Formula & System & Method & Remark & High-frequency dielectric constant along a & High-frequency relative permittivity ε$_∞$ in the b direction & ε$_∞$ (E ∥ c) \\
\hline
CaO in the rock-salt structure with Ba occupying 2 of the 16 Ca sites in the cell & one quasi-random cell, stress-free, space group Fmmm, pseudocubic axes a ≤ b ≤ c & LDA & the same calculation in PBEsol on the r2SCAN+rVV10 structure missed its lab check & 3.98 & 3.98 & 3.98 \\